First-principles data

monoclinic RhSbS3 (P2_1/m), 2D form, 1 monolayer by HSE06+D3(BJ) -> conduction band minimum below the vacuum level 4.46 eV
tetragonal CrAl8 (I4/mmm) by r2SCAN meta-GGA -> electronic density of states near the Fermi level (within about 0.2 eV) 0.466 states/eV per atom, DOS spin polarization near EF 5.45 %, largest local magnetic moment (spin contribution) 3.096 Bohr magnetons
Ra2VNbO6 (I4/mmm) by SOGGA (remark: not the ground state) -> electronic density of states near the Fermi level (within about 0.4 eV) 0.327 states/eV per atom, DOS spin polarization near EF 64.46 %, largest local magnetic moment (spin contribution) 1.509 Bohr magnetons
tetragonal Hf3Te (I-4) by optB86b-vdW -> electronic density of states near the Fermi level (within about 0.4 eV) 0.689 states/eV per atom
orthorhombic LaPtSiGe (Amm2) by r2SCAN meta-GGA -> crystallographic density Dx 8.837 g/cm3, mean NN distance 2.660 Å, length of lattice vector a 4.351 Å, cell length b 4.400 Å, c lattice constant 17.07 Å, average bond length from Ge to its 3 closest atoms 2.496 Å
orthorhombic Sc4In3AlN8 (Pmm2), C on the N site (site 3 of 6), substitution level 1/16 by DFT (PBEsol) -> theoretical HOMO-LUMO gap 0.000 eV
tetragonal CaMnRuGe2 (I-4m2), (100)-oriented surface, t_film = 4.0 Å by HSE06 hybrid DFT -> theoretical E_gap 0.00 eV
orthorhombic Zr3Ni4Bi2Sb2 (Fmm2) by r2SCAN-L -> theoretical width of the largest electronic gap close to EF 0.515 eV, theoretical HOMO-LUMO gap 0.515 eV
trigonal Au7Cu2 (P-31m), Zn on the Au site (next to 6 Au and 6 Cu), substitution level 1/21 by r2SCAN+SOC -> electronic density of states near the Fermi level (within about 0.4 eV) 0.291 states/eV per atom
K2NiF4-type Ba2ZrO4, H on the O site (next to 2 Zr), substitution level 1/20 by r2SCAN+D3(BJ)-ATM -> theoretical width of the largest electronic gap close to EF 3.742 eV, theoretical HOMO-LUMO gap 0.000 eV
TaRu3Al2 (P4/mmm), (110) surface, 6.5 Å film by DFT (PBEsol) -> work function 4.84 eV
MgCd2STe2 (P3m1), (11-20) surface, 4.4 Å film by SG4 -> valence band maximum below the vacuum level 5.71 eV